Simulation summary

Q: What does GGA-PBEsol give for cubic Ba2ZrSnO6 (Fm-3m)?
A: The cell volume per atom is 15 Å³ per atom.

Q: What does PET-MAD-S 1.6 (machine-learned potential) give for rhombohedral TiRe3S4Te4 (R3m)?
A: The bulk modulus K is 61 GPa.